According to r2SCAN + T-matrix and Boltzmann transport, a copper interstitial in monoclinic hafnium dioxide (1×10²⁰ cm⁻³ of defects in the +1 charge state, neglecting phonon-carrier scattering) (remark: this method missed its lab check on dopants that give free carriers; the defect's scattering is probably a little low; the host's anharmonic force constants fit less well than usual) has an average inverse relaxation time for phonon-defect scattering at 1.5 THz of 68 ns⁻¹, an average inverse relaxation time for phonon-defect scattering at 2 THz of 6.9 ns⁻¹, an average inverse relaxation time for phonon-defect scattering at 3 THz of 30 ns⁻¹, an average inverse relaxation time for phonon-defect scattering at 4 THz of 50 ns⁻¹, an average inverse relaxation time for phonon-defect scattering at 6 THz of 78 ns⁻¹ and an average inverse relaxation time for phonon-defect scattering at 8 THz of 65 ns⁻¹.
At the rev-vdW-DF2 level, the band of the Si-O stretch of OH bonded to Si (the higher in wavenumber of 2 such; 3 modes per cell) at the reacting site after the step O-SiMe3* + Sn(NMe2)4 → O-Sn(NMe2)3* + SiMe3(NMe2) (earlier: SiMe3(NMe2) binds at O-H and loses NMe2 as HNMe2) on α-cristobalite SiO2(101) slab bearing 4.9 single silanols (≡Si-OH) per square nanometer of surface (lateral cell size 1.6 nm²) (remark: the product may have lower forms) shows a mean length of the bonds involved in the stretch of 1.625 Å.
According to r2SCAN+rVV10, a C atom (bonded to 3 H and C; one of 4 alike) of intact adsorbed Hf(NEtMe)4 on bare Cu(111) (coverage 0.67 per nm²) has a d_C-H of 1.09 Å, a r(C-C) of 1.53 Å and a vertical distance above the highest heavy atom of the adsorbate-free surface of 6.8 Å.
At the HSE06 on r2SCAN geometries level, an O atom (bonded to 2 In and 2 Ga at 1.95 to 2.31 Å) in amorphous In-Ga mixed oxide with a molar In-to-Ga ratio of 2:1 (pristine, quenched model 5) (remark: such values missed their lab check; a learned potential made the glass) shows a ¹⁷O C_Q of 3.13 MHz.
At the LAK on r2SCAN geometries level, an O atom (bonded to 2 In and 2 Ga; to 1 In and 2 Ga without the defect; 3.28 Å from the defect) at an O vacancy holding one H (charge -1; as H on metal; the missing O was bonded to 2 In and 1 Ga; nearest metals In at 1.9 Å, In at 1.9 Å, Ga at 1.9 Å, In at 3.3 Å and Ga at 3.5 Å) in amorphous In-Ga mixed oxide with a molar In-to-Ga ratio of 1:2 (remark: such values missed their lab check; a learned potential made the glass; metals trap two of the electrons, and in HSE06 such forms are almost never as stable as charge +1) shows a ¹⁷O C_Q of 3.65 MHz.
According to r2SCAN+rVV10, the reaction Si-H* + AlCl3 → Si-Cl* + AlHCl2 (ligand's swap with surface hydrogen) on H-terminated Si(100)-(2×1) with one H per dimer atom (periodic cell with a 1.18 nm² cross section) (remark: its k-points omit Γ, so the gap may be too wide) has a vacuum-referenced highest occupied level of the unreacted slab of -5.25 eV, a slab ε_LUMO referenced to the vacuum level (before reaction) of -3.56 eV and a post-reaction HOMO level of the slab relative to E_vac (any gaseous by-product removed) of -5.45 eV.
According to LC-ωPBE, an unsaturated bond on a Si atom bonded to three O atoms, close to the interface of SiO2 on Si(001) (3.1 Å into the amorphous SiO2 from interface 1, total charge 0, reaction: Si• + H2O → Si-OH + H) (remark: one path at one site in one model; the bonds that change differ from those named; the released atom ends up bonded, not free; not checked against measurements) has a reverse barrier of 1.81 eV.
According to harmonic transition-state theory on rev-vdW-DF2, the reaction Al(CH3)2ClI* → Al(CH3)2I* + Cl* on Al/Cu-terminated θ-CuAl2(101) (remark: this method missed its lab check on barriers; an adsorbate has partly split) has a log10 of the reverse rate coefficient in s⁻¹ per surface site at 300 °C, for unit coverages of the reacting species of 8.0.